LDA run on Mg2Pb3S3Se2 [R-3m, #166] finished: electron band mass = 0.27 m_0
HSE run on Mg2RhAl2In [C2/m, #12] finished: heat of formation = -0.40 eV atom⁻¹
HSE run on ordered Mo0.25W0.75 [P2/m, #10] (remark: doubtful: it includes the strain energy of another functional's geometry) finished: heat of formation = 0.01 eV atom⁻¹
HSE12 run on Ag3As (silver arsenide) [Pmmn, #59] finished: wavenumber of the lowest-lying optical phonon at the Brillouin zone centre (negative if imaginary) = 43.95 cm-1
r²SCAN run on SrRhGa3 [I4mm] finished: mean atomic volume = 20.2 A^3/atom
r²SCAN run on SrMg2As2O8 [R-3, #148] finished: relative permittivity ε_r (electronic contribution, averaged over directions) = 3.015, long-wavelength index of refraction (isotropic average) = 1.736, double refraction (n_e − n_o) = -0.015
LDA run on ordered Cd0.25Zn0.75O [R3m, #160] finished: mean atomic volume = 12.4 A^3/atom
vdW-DF3-opt2 run on RbAlSi [P63/mmc] finished: mean atomic volume = 30.0 A^3/atom
GGA-PBEsol run on HgScOSe [C2/m, #12] finished: heat of formation = -1.86 eV atom⁻¹
GGA-PBEsol run on BaCaMgTe3 [Cmcm] finished: heat of formation = -1.41 eV atom⁻¹
BLYP run on ordered Au2AgZn0.5Cd0.5 [I4/mmm, #139], +2% [110] uniaxial strain finished: theoretical bandgap energy = 0.00 eV
WC run on ZrGe2O6 [P-31m, #162] (remark: doubtful: it includes the strain energy of another functional's geometry) finished: heat of formation = -2.27 eV atom⁻¹
GGA-PBEsol run on ordered Sn0.6Si0.4 [Imm2, #44] finished: N(E) within ~0.2 eV of E_F = 0.077 states/eV per atom
vdW-DF-cx run on PtPd2Ga [Fmmm, #69] finished: mean atomic volume = 14.6 A^3/atom
PET-OMat-S (machine-learned potential) run on MgGa2Se4 (magnesium gallium selenide) [P-42m, #111] (remark: without LO-TO splitting) finished: maximum zone-center phonon frequency (no LO-TO splitting) = 284 cm-1
TM run on WP4 [C2/c] finished: N(E) within ~0.2 eV of E_F = 0.099 states/eV per atom
HSE run on chalcopyrite BeSiN2 [I-42d], +1.5% biaxial strain in the (100) plane finished: theoretical direct gap E_g,dir = 4.894 eV
GGA-PBEsol run on AuPbBi [P3m1] finished: incompressibility = 38 GPa
GGA-PBEsol run on ordered Hg0.5Zn0.5SnSe2 [C2/m, #12] finished: Voigt–Reuss–Hill shear modulus = 16.36 GPa, aggregate Young's modulus Y (VRH) = 44.85 GPa, ν_VRH = 0.370, aggregate compressional wave velocity V_P = 3.298 km/s, polycrystalline transverse sound velocity = 1.496 km/s, θ_D^el = 175.9 K
r²SCAN run on TlHF2 [R-3m, #166], -0.5% [0001] uniaxial strain finished: strain energy per atom = 0.011 meV atom⁻¹, longitudinal stress in uniaxial tension (+) or compression (−) = -0.046 GPa
LDA+U run on Cs2VI3F [Immm, #71] finished: maximum local spin moment = 2.702 μB
r²SCAN run on CaAl2O4 (monocalcium aluminate) [Cmcm, #63] finished: crystal density = 3.950 g/cm3, average distance from each atom to its closest neighbor = 1.946 Å, lattice constant a = 2.909 Å, unit cell dimension b = 9.504 Å, lattice parameter c = 9.613 Å, ⟨d_NN⟩ (Al site, 6-fold coordination) = 1.955 Å [observed: CaAl2O4 (orthorhombic): density 2.98 g/cm³ (single crystal)]
r²SCAN run on Ti2VAu [P42/mmc, #131] finished: N(E) within ~0.2 eV of E_F = 0.761 states/eV per atom
HSE run on Ba2ScFeO6 [Fm-3m, #225] (remark: not the ground state; without LO-TO splitting) finished: maximum zone-center phonon frequency (no LO-TO splitting) = 703 cm-1
HSE run on CdSnN2 [I-42d], on the lattice of CdGeN2 finished: theoretical bandgap energy = 1.02 eV
r2SCAN+D4 run on ordered BaTe0.25Se0.75 [R-3m, #166] finished: heat of formation = -2.31 eV atom⁻¹
PET-OMAD-S+D3(BJ) (machine-learned potential) run on In5Al2P4As3 [R3m], +1.6% biaxial strain in the (0001) plane finished: wavenumber of the lowest-lying optical phonon at the Brillouin zone centre (negative if imaginary) = 28.17 cm-1
GGA-PBEsol run on Cd2HgSeTe2 [Cm], +1.12% shear strain between [001] and [010] finished: wavenumber of the lowest-lying optical phonon at the Brillouin zone centre (negative if imaginary) = 26.78 cm-1
HISS+SOC run on Cu2HgSnSe3Te [Cm, #8], biaxially strained by -1% in the (010) plane (remark: doubtful) finished: theoretical direct gap E_g,dir = 0.492 eV
GGA-PBEsol run on TiNbCu6 [P4/mmm, #123] finished: incompressibility = 172 GPa
PET-OMat-S (machine-learned potential) run on Zr3NiAuCuAl3 [P-6, #174] finished: c44 = 87.27 GPa, ν_VRH = 0.311, aggregate compressional wave velocity V_P = 5.184 km/s, polycrystalline transverse sound velocity = 2.713 km/s, θ_D^el = 350.1 K
PET-OMat-S (machine-learned potential) run on V3Ir5 [Amm2, #38] finished: heat of formation = -0.49 eV atom⁻¹